{"compound": "the gas-phase ligand exchange TaH(CH3)3Cl + SiH4 → TaH2(CH3)3 + SiH3Cl", "method": "r²SCAN-D4//ωB97X-D3(BJ)", "remark": "not checked against measurements", "ΔHr(T = 298 K) [kJ mol⁻¹]": 96.1}
{"compound": "the gas-phase reaction HfI4 + cyclo[OSiH2OSiH2OSiH2OSiH2] → Hf(OSiH2OSiH2OSiH2OSiH2I)I3", "system": "second reactant: a molecular model of a siloxane ring of four Si; surface modeled: silica", "method": "PBE0-D3(BJ)//ωB97X-D3(BJ)", "remark": "not checked against measurements; the new group bends back onto the metal, which a surface may not allow", "ΔHr(T = 298 K) [kJ mol⁻¹]": -23.4}
{"compound": "gas-phase abstraction Rh(MeCp)(chd) + O → Rh(cyclo[CH2CHCHCHCHCH])(MeCp) + OH", "system": "chd: 1,3-cyclohexadiene", "method": "r²SCAN-D4//ωB97X-D3(BJ)", "remark": "the same calculation in ωB97M-V missed its lab check on transition metals' reaction enthalpies", "ΔHr(T = 298 K) [kJ mol⁻¹]": -100.4}
{"compound": "MoF₅ + SiH(CH₃)₃ → MoHF₄ + SiF(CH₃)₃ (gas-phase ligand exchange)", "method": "PBE0-D3(BJ)//ωB97X-D3(BJ)", "remark": "not checked against measurements", "ΔHr(T = 298 K) [kJ mol⁻¹]": -60.5}
{"compound": "gas-phase reaction of Ru(CO)₄ with H₂S giving the oxidative-addition product RuH(SH)(CO)₄", "method": "r²SCAN-D4//ωB97X-D3(BJ)", "remark": "the same calculation in ωB97M-V missed its lab check on transition metals' reaction enthalpies", "ΔHr(T = 298 K) [kJ mol⁻¹]": -113.1}
{"compound": "the gas-phase oxidative addition Ru(Me-amd)2(CO) + SiH2Cl2 → RuH(Me-amd)2(SiHCl2)(CO)", "system": "Me-amd: N,N'-dimethylacetamidinate", "method": "r²SCAN-D4//ωB97X-D3(BJ)", "remark": "the same calculation in ωB97M-V missed its lab check on transition metals' reaction enthalpies; the bond is only partly broken in the product", "ΔHr(T = 298 K) [kJ mol⁻¹]": -137.1}
{"compound": "the gas-phase ligand exchange Al(CH3CH(CH3)O)(CH3)2 + GeH4 → AlH(CH3CH(CH3)O)(CH3) + GeH3CH3", "method": "PBE0-D3(BJ)//ωB97X-D3(BJ)", "remark": "not checked against measurements", "ΔHr(T = 298 K) [kJ mol⁻¹]": 17.2}
{"compound": "insertion IrH(PF₃)₄(g) + SiH₂(g) → Ir(SiH₃)(PF₃)₄(g)", "method": "PBE0-D3(BJ)//ωB97X-D3(BJ)", "remark": "the same calculation in ωB97M-V missed its lab check on transition metals' reaction enthalpies", "ΔHr(T = 298 K) [kJ mol⁻¹]": -279.9}
{"compound": "gas-phase conversion of Al(CH₃)ClI to AlClI₂ via protonolysis by HI with release of CH₄", "method": "ωB97M-V//ωB97X-D3(BJ)", "ΔHr(T = 298 K) [kJ mol⁻¹]": -125.9, "Gibbs free energy of reaction at 100 °C and 1 bar [kJ mol⁻¹]": -115.0, "Gibbs free energy of reaction at 200 °C and 1 bar [kJ mol⁻¹]": -111.9, "Gibbs free energy of reaction at 300 °C and 1 bar [kJ mol⁻¹]": -108.6, "Gibbs free energy of reaction at 400 °C and 1 bar [kJ mol⁻¹]": -105.1}
{"compound": "gas-phase conversion of Al(C₂H₅)₂Cl to Al(C₂H₅)Cl₂ via protonolysis by HCl with release of C₂H₆", "method": "r²SCAN-D4//ωB97X-D3(BJ)", "ΔHr(T = 298 K) [kJ mol⁻¹]": -170.8}
{"compound": "the gas-phase ligand exchange SnCl2 + Ga(CH3)3 → Sn(CH3)Cl + Ga(CH3)2Cl", "method": "ωB97M-V//ωB97X-D3(BJ)", "remark": "not checked against measurements", "ΔHr(T = 298 K) [kJ mol⁻¹]": 5.3, "Gibbs free energy of reaction at 100 °C and 1 bar [kJ mol⁻¹]": 2.3, "Gibbs free energy of reaction at 200 °C and 1 bar [kJ mol⁻¹]": 1.2, "Gibbs free energy of reaction at 300 °C and 1 bar [kJ mol⁻¹]": 0.2, "Gibbs free energy of reaction at 400 °C and 1 bar [kJ mol⁻¹]": -0.9}
{"compound": "gas-phase reaction of IrCl(CO)₂ with CH₃CH₂I giving the oxidative-addition product Ir(C₂H₅)ClI(CO)₂", "method": "r²SCAN-D4//ωB97X-D3(BJ)", "remark": "the same calculation in ωB97M-V missed its lab check on transition metals' reaction enthalpies", "ΔHr(T = 298 K) [kJ mol⁻¹]": -125.4}